Calculated properties

* amorphous Nb2O5, one triplet O2 molecule, at one cell's bottleneck, in a ring of 8 Nb and 8 O atoms, centred 1.94 Å from the nearest atom of the undisturbed glass, closest contact O to O 2.37 Å: transition-state theory on r2SCAN+rVV10 (remark: not checked against measurements; a learned potential made the glass; bonds of the glass change; the search can miss sites where the gas takes an electron or reacts; a lower path may be missing; uncertain by an order of magnitude or more; a real film may be far more permeable) log10 P at 25 °C for that cell (dilute-gas permeability P in mol/(m·s·Pa)) -47.0, log10 P at 200 °C for that cell (dilute-gas permeability P in mol/(m·s·Pa)) -35.3, log10 P at 400 °C for that cell (dilute-gas permeability P in mol/(m·s·Pa)) -29.3
* GeSe2 in the amorphous state, one triplet O2 molecule, at the bottleneck in one periodic cell, closest contact 2.76 Å between O of the gas and Se of the glass, opening centred 2.12 Å from the nearest atom of the undisturbed structure: transition-state theory on r2SCAN+rVV10 (remark: not checked against measurements; a learned potential made the glass; the search can miss sites where the gas takes an electron or reacts; the top is approximate, as no saddle converged; uncertain by an order of magnitude or more; a real film may be far more permeable) log10 P at 25 °C for that cell (dilute-gas permeability P in mol/(m·s·Pa)) -25.7, log10 P at 200 °C for that cell (dilute-gas permeability P in mol/(m·s·Pa)) -21.7, log10 P at 400 °C for that cell (dilute-gas permeability P in mol/(m·s·Pa)) -19.6
* Si40C44H60 model of a-SiC:H at 42 at% H, one CO molecule, at one cell's bottleneck, in a ring of 9 Si and 9 C atoms, centred 1.61 Å from the nearest atom of the undisturbed glass, closest contact C to H 1.85 Å: transition-state theory on r2SCAN+rVV10 (remark: not checked against measurements; the glass is a bond-switching model; for the intact gas, which may also react with the glass; uncertain by an order of magnitude or more; a real film may be far more permeable) log10 P at 25 °C for that cell (dilute-gas permeability P in mol/(m·s·Pa)) -45.9, log10 P at 200 °C for that cell (dilute-gas permeability P in mol/(m·s·Pa)) -34.7, log10 P at 400 °C for that cell (dilute-gas permeability P in mol/(m·s·Pa)) -29.0
* SnO2 in the amorphous state, one H2 molecule, at one cell's bottleneck, in a ring of 4 Sn and 4 O atoms, centred 1.57 Å from the nearest atom of the undisturbed glass, closest contact H to O 1.82 Å: transition-state theory on r2SCAN+rVV10 (remark: not checked against measurements; a learned potential made the glass; bonds of the glass change; for the intact gas, which may also react with the glass; uncertain by an order of magnitude or more; a real film may be far more permeable) log10 P at 25 °C for that cell (dilute-gas permeability P in mol/(m·s·Pa)) -49.1, log10 P at 200 °C for that cell (dilute-gas permeability P in mol/(m·s·Pa)) -36.0, log10 P at 400 °C for that cell (dilute-gas permeability P in mol/(m·s·Pa)) -29.3
* bond-switching model of amorphous SiO2 at normal density, one Cl2 molecule, at one cell's bottleneck, in a ring of 8 Si and 8 O atoms, centred 2.08 Å from the nearest atom of the undisturbed glass, closest contact Cl to O 2.68 Å: transition-state theory on r2SCAN+rVV10 (remark: not checked against measurements; the glass is a bond-switching model; uncertain by an order of magnitude or more; a real film may be far more permeable) log10 P at 200 °C for that cell (dilute-gas permeability P in mol/(m·s·Pa)) -33.0, log10 P at 400 °C for that cell (dilute-gas permeability P in mol/(m·s·Pa)) -27.9, log10 P at 900 °C for that cell (dilute-gas permeability P in mol/(m·s·Pa)) -22.6
* OSG (SiCOH) with one methyl group per Si atom (modeled as Si22C22O33H66), one Cl2 molecule, at the bottleneck in one periodic cell, closest contact 2.64 Å between Cl of the gas and H of the glass, opening centred 1.19 Å from the nearest atom of the undisturbed structure: transition-state theory on r2SCAN+rVV10 (remark: not checked against measurements; the glass is a bond-switching model; for the intact gas, which may also react with the glass; what the saddle joins is unconfirmed; the barrier is only a lower bound for its path; one of the path's saddles is unconfirmed, so the barrier may be too low; a lower path may be missing; uncertain by an order of magnitude or more; a real film may be far more permeable) log10 P at 25 °C for that cell (dilute-gas permeability P in mol/(m·s·Pa)) -21.4, log10 P at 200 °C for that cell (dilute-gas permeability P in mol/(m·s·Pa)) -19.2, log10 P at 400 °C for that cell (dilute-gas permeability P in mol/(m·s·Pa)) -18.0
* Na2Si2O5 in the amorphous state, one N2 molecule, at one cell's bottleneck, in a ring of 2 Na, 4 Si and 6 O atoms, centred 2.23 Å from the nearest atom of the undisturbed glass, closest contact N to Na 2.44 Å: transition-state theory on r2SCAN+rVV10 (remark: not checked against measurements; a learned potential made the glass; uncertain by an order of magnitude or more; a real film may be far more permeable) log10 P at 25 °C for that cell (dilute-gas permeability P in mol/(m·s·Pa)) -36.9, log10 P at 200 °C for that cell (dilute-gas permeability P in mol/(m·s·Pa)) -28.9, log10 P at 400 °C for that cell (dilute-gas permeability P in mol/(m·s·Pa)) -24.7
* MgAl2O4 in the amorphous state, one Ne atom: transition-state theory on rev-vdW-DF2 on r2SCAN+rVV10 geometries (remark: not checked against measurements; a learned potential made the glass; uncertain by an order of magnitude or more; a real film may be far more permeable) log10 of the permeability coefficient in mol/(m·s·Pa) at infinite dilution and 25 °C, median over 5 simulation cells -57.2, log10 of the permeability coefficient in mol/(m·s·Pa) at infinite dilution and 200 °C, median over 5 simulation cells -41.3, log10 of the permeability coefficient in mol/(m·s·Pa) at infinite dilution and 400 °C, median over 5 simulation cells -33.2